Rb2HgCdBr6 (C2/m, No. 12) | DFT-HSE06 | calculated band gap Eg: 1.75 eV